(10$\bar{1}$0) hcp Y surface (P6$_3$/mmc, No. 194), 15.6 Å film
functional: DFT-PBEsol
density of states within about 0.2 eV of the Fermi level: 1.915 states/eV per atom

KTiS2 (R-3m), (11-20) surface, 7.3 Å film
functional: DFT-PBE
density of states within about 0.2 eV of the Fermi level: 0.423 states/eV per atom
spin polarisation near the Fermi level: 41.50 %
largest spin moment on one atom: 0.841 μB

(010) MoP$_2$ surface (Cmc2$_1$, No. 36), 5.6 Å film
functional: DFT-PBEsol
density of states within about 0.2 eV of the Fermi level: 0.609 states/eV per atom

CoPdNi, (11-20) film, about 8 Å thick
functional: DFT-r2SCAN
density of states within about 0.2 eV of the Fermi level: 0.810 states/eV per atom
spin polarisation near the Fermi level: -67.07 %
largest spin moment on one atom: 2.167 μB

CoNi (R-3m), (10-10) surface, 3.5 Å film
functional: DFT-PBEsol
density of states within about 0.2 eV of the Fermi level: 1.398 states/eV per atom
spin polarisation near the Fermi level: -76.97 %
largest spin moment on one atom: 1.847 μB

(110) bcc Sr surface, 13.2 Å film
functional: PW91
remark: doubtful
density of states within about 0.2 eV of the Fermi level: 1.143 states/eV per atom

MoSi$_6$Ti$_2$ (C222, No. 21)
functional: DFT-PBEsol
density of states within about 0.2 eV of the Fermi level: 0.290 states/eV per atom

(11$\bar{2}$0) Ba$_2$N surface (R$\bar{3}$m, No. 166), 6.0 Å film
functional: r²SCAN+D3(BJ)+SOC
density of states within about 0.2 eV of the Fermi level: 0.546 states/eV per atom

(0001) lonsdaleite-type Sn surface, 15.4 Å film, hydrogen-capped
functional: DFT-PBE
density of states within about 0.2 eV of the Fermi level: 0.025 states/eV per atom
surface energy relative to the bulk and H2 molecules: 0.357 J/m²

S$_2$SiTa$_2$ (R$\bar{3}$m, No. 166), 2D form, 1 layer
functional: DFT-PBE
density of states within about 0.2 eV of the Fermi level: 0.339 states/eV per atom

FeI2 (P-3m1), sheet, 3 layers
functional: rev-vdW-DF2
remark: not the ground state
density of states within about 0.2 eV of the Fermi level: 1.104 states/eV per atom
spin polarisation near the Fermi level: -96.73 %
largest spin moment on one atom: 3.361 μB

(110) Al$_4$CoRh$_2$Ru surface (P4mm, No. 99), 8.3 Å film
functional: DFT-PBEsol
density of states within about 0.2 eV of the Fermi level: 0.627 states/eV per atom

GeSi$_3$Sn$_2$ (P3m1, No. 156)
functional: DFT-PBEsol
remark: doubtful
density of states within about 0.2 eV of the Fermi level: 0.024 states/eV per atom

PdSn$_4$ (Ccce, No. 68)
functional: DFT-PBEsol
density of states within about 0.2 eV of the Fermi level: 0.337 states/eV per atom

CNb$_2$, film, in (100) orientation,, about 11 Å thick, with W for the outermost Nb
functional: DFT (LDA)
density of states within about 0.2 eV of the Fermi level: 0.603 states/eV per atom

(100) CoNiSi surface (Pnma, No. 62), 7.4 Å film
functional: DFT-PBEsol
density of states within about 0.2 eV of the Fermi level: 0.949 states/eV per atom

(110) AlAuLaMg surface (F$\bar{4}$3m, No. 216), 7.6 Å film
functional: DFT-PBE
density of states within about 0.2 eV of the Fermi level: 0.758 states/eV per atom

(100) CMoTi surface (I$\bar{4}$m2, No. 119), 4.2 Å film
functional: DFT (LDA)
density of states within about 0.2 eV of the Fermi level: 0.723 states/eV per atom

(001) In$_2$PtSr surface (Cmcm, No. 63), 16.0 Å film
functional: DFT-PBEsol
remark: doubtful
density of states within about 0.2 eV of the Fermi level: 0.542 states/eV per atom

(100) MoNW surface (I$\bar{4}$m2, No. 119), 4.2 Å film
functional: DFT-PBEsol
density of states within about 0.2 eV of the Fermi level: 0.863 states/eV per atom

(11$\bar{2}$0) MoRu surface (P$\bar{6}$m2, No. 187), 4.1 Å film
functional: optB88-vdW
density of states within about 0.2 eV of the Fermi level: 1.341 states/eV per atom

(100) AsMo$_2$P surface (Pmn2$_1$, No. 31), 6.5 Å film
functional: DFT-r2SCAN
density of states within about 0.2 eV of the Fermi level: 0.705 states/eV per atom

(100) AgCo$_2$Cu$_4$ surface (C2/m, No. 12), 5.3 Å film
functional: vdW-DF-C09
density of states within about 0.2 eV of the Fermi level: 0.752 states/eV per atom
spin polarisation near the Fermi level: -53.54 %
largest spin moment on one atom: 1.758 μB

(100) C$_6$NbTa$_2$Ti$_3$ surface (C2/m, No. 12), 4.7 Å film
functional: DFT-r2SCAN
density of states within about 0.2 eV of the Fermi level: 0.443 states/eV per atom